When the N–B complex (NSi–BSi) in diamond cubic silicon (net spin 0 μB at charge 0 and 1 μB at charge -1) is calculated with DD-r²SCAN (remark: such values missed their lab check), the relaxation energy in charge state 0, from the equilibrium geometry of charge state -1 is 0.08 eV, the S (q = 0, from the q = -1 geometry) is 2.3, the accepting-mode phonon energy ħΩ for charge state 0, along the 0/-1 configuration coordinate is 36 meV, the relaxation energy in charge state -1, from the equilibrium geometry of charge state 0 is 0.07 eV, the S (q = -1, from the q = 0 geometry) is 2.1 and the accepting-mode phonon energy ħΩ for charge state -1, along the 0/-1 configuration coordinate is 33 meV.